thermal ALD of W on W(110) from W((CH3)3CN)2(N(CH3)2)2, then N2H4, doses: 10 Pa for 2 s then 100 Pa for 10 s, with 5 s purges; a mean-field microkinetic model on rev-vdW-DF2 (worse than guessing on published processes) (remark: this model missed its lab check; the model has no sink for the precursor's carbon, so any that stays limits growth; saturation is unsure, as dense layers rebuild the surface; no growth of W, with solid C favoured; that may be false, as this functional puts deposition too far uphill); net W growth per cycle (100 °C): 0.00 atoms/nm²; net W growth per cycle (200 °C): 0.00 atoms/nm²